DFT results

Rh2InAs (P21/c) by r2SCAN+rVV10 => net magnetic moment μ 0.00 μ_B/atom
inverse spinel magnesium orthostannate (Imma, no. 74) by HSE06 => calculated direct gap E_g^dir 4.53 eV, density 4.77 g cm⁻³, energy above the convex hull of competing phases 10 meV per atom [experimental value: Mg2SnO4 (Fd-3m): density 4.74 g/cm³]
CuGa3As2Te2 (P-4m2, no. 115) by r²SCAN => calculated direct gap E_g^dir 0.34 eV
CuNi2TeO6 (P1, no. 1) by r2SCAN+U => ΔE_f -1.14 eV per atom